DFT results

magnesium mercury sulfide MgHg4S5 (I-4m2), Co in an interstitial position by the study of a defect (r2SCAN+rVV10, against HSE06's band edges) => midgap interstitial formation energy E_form relative to the elemental phase -0.02 eV